Computed values

* HSnPO$_3$ [Cc, #9], sheet, 1 layer: HSE06@PBE EA 1.73 eV